Calculated properties

ωB97M-V/SMD//B3LYP-D4 run on intermediate in the aqueous cleavage of the Si-Si bond of Si(SiH3)(SnH3)(OH)-SiH3 (a cluster model of SiGeSn) by HF, 3 further explicit waters, etchant at 1 mol/L, associative path; at this point: adduct finished: Si(central)–Si(leaving) Wiberg index = 0.95, IAO atomic charge at the Si centre = 0.92 e, q_IAO(leaving Si) = 0.33 e, WBI of the newly formed Si–F bond = 0.47